RhSi$_{2}$ [Cmce, #64] | HISS (remark: doubtful) | average DOS within approximately ±0.4 eV of the Fermi level: 0.245 states/eV per atom
W2TiMoTe8 [Pmm2], neutral Cu interstitial, 24-atom cell | r2SCAN+rVV10 | average DOS within approximately ±0.4 eV of the Fermi level: 0.286 states/eV per atom
Mg$_{2}$Ga [P-62m, #189], Li at the Mg position (next to 6 Ga and 6 Mg), 1 out of 24 | r2SCAN-L | average DOS within approximately ±0.4 eV of the Fermi level: 0.383 states/eV per atom
L12 TiRh$_{3}$, Mg at the Rh position, 1 out of 24 | r2SCAN+SOC | average DOS within approximately ±0.4 eV of the Fermi level: 0.837 states/eV per atom
RuCo$_{2}$Ni$_{2}$Al$_{5}$ [Cm, #8] | MS-PBEl | average DOS within approximately ±0.4 eV of the Fermi level: 0.267 states/eV per atom | spin polarisation near the Fermi level: 25.44 % | maximum spin magnetic moment on a single atom: 1.099 Bohr magnetons
PdPtSi$_{4}$ [Fdd2, #43] | GAM (remark: doubtful: it relaxed to a cell whose proportions differ from the given one's by over 8%) | average DOS within approximately ±0.4 eV of the Fermi level: 0.307 states/eV per atom
MnRu$_{7}$Si$_{4}$ [Cm, #8], pair in the middle configuration | HSE06 | average DOS within approximately ±0.4 eV of the Fermi level: 0.435 states/eV per atom | spin polarisation near the Fermi level: 1.43 % | M$_{tot}$ per cell: 6.173 Bohr magnetons | maximum spin magnetic moment on a single atom: 3.775 Bohr magnetons
Hf$_{2}$Zr$_{5}$NbN$_{8}$ [P2/m, #10] | HSE06 | average DOS within approximately ±0.4 eV of the Fermi level: 0.263 states/eV per atom
A15 Nb3Sn [Pm-3n] | HSE06 | average DOS within approximately ±0.4 eV of the Fermi level: 0.960 states/eV per atom
eta2-AlCu, Cd at the Al position (next to 5 Al and 6 Cu), 1 out of 15 | HSE06 | average DOS within approximately ±0.4 eV of the Fermi level: 0.164 states/eV per atom
Ta$_{8}$Ag [I4/mmm, #139], In at the Ag position, 1 out of 5 | r2SCAN | average DOS within approximately ±0.4 eV of the Fermi level: 0.865 states/eV per atom
D022 tantalum trialuminide [I4/mmm, #139], Be at the Al position (site 1 of 2), dopant: Be, 6.67% | LDA | average DOS within approximately ±0.4 eV of the Fermi level: 0.221 states/eV per atom
TaNbMo$_{2}$S$_{8}$ [Pmm2, #25], neutral antisite Ta on the Mo sublattice (site 2 of 2), 24 atoms per supercell | r2SCAN+D3(BJ) | average DOS within approximately ±0.4 eV of the Fermi level: 0.451 states/eV per atom
Ti$_{2}$MoAlC$_{2}$ [P6$_{3}$mc, #186], In at the Al position, 1 out of 8 | PBEsol | average DOS within approximately ±0.4 eV of the Fermi level: 0.348 states/eV per atom
WMo$_{2}$C$_{3}$ [P-62m, #189], P at the C position, 1 out of 18 | PBEsol | average DOS within approximately ±0.4 eV of the Fermi level: 0.202 states/eV per atom
Eu$_{3}$Cu$_{2}$Zn$_{2}$P$_{4}$ [P-3m1, #164] | HSE06 | average DOS within approximately ±0.4 eV of the Fermi level: 0.072 states/eV per atom | spin polarisation near the Fermi level: 88.56 % | maximum spin magnetic moment on a single atom: 6.928 Bohr magnetons
HfTiAuCu [P4mm] | r2SCAN+SOC | average DOS within approximately ±0.4 eV of the Fermi level: 0.504 states/eV per atom
Ba$_{2}$MgAu$_{3}$Zn$_{4}$ [P-4m2, #115], Cd at the Mg position, 1 out of 4 | HSE06 | average DOS within approximately ±0.4 eV of the Fermi level: 0.450 states/eV per atom
Hf$_{2}$Ge [I4/mcm, #140], Mg at the Hf position, 1 out of 16 | HSE06 | average DOS within approximately ±0.4 eV of the Fermi level: 0.398 states/eV per atom
Cr3W3Os2S8 [P1] | r2SCAN | average DOS within approximately ±0.4 eV of the Fermi level: 0.423 states/eV per atom | isotropic shear modulus μ (Hill approximation): 78.51 GPa | VRH-averaged elastic modulus E: 199.8 GPa | mixing energy relative to W$_{3}$OsS$_{4}$ and Cr$_{3}$OsS$_{4}$ in the P-1 structure: 6.305 meV per atom | isotropic Poisson ratio (VRH): 0.273 | longitudinal wave speed c$_{L}$ in a polycrystal: 5.194 km/s
Zr$_{5}$TaGe$_{4}$ [P4/m, #83], In at the Ge position, 1 out of 12 | HSE06 | average DOS within approximately ±0.4 eV of the Fermi level: 0.532 states/eV per atom
Au$_{2}$Ag [I4/mmm, #139], Li at the Ag position, 1 out of 9 | r2SCAN | average DOS within approximately ±0.4 eV of the Fermi level: 0.263 states/eV per atom
SrNi$_{4}$In$_{2}$ [I4/mcm, #140], Al at the In position, 1 out of 8 | r2SCAN | average DOS within approximately ±0.4 eV of the Fermi level: 0.795 states/eV per atom
Ti$_{5}$Al$_{2}$C$_{3}$ MAX phase, Sn at the Ti position (site 3 of 3), 1 out of 20 | SOGGA | average DOS within approximately ±0.4 eV of the Fermi level: 0.356 states/eV per atom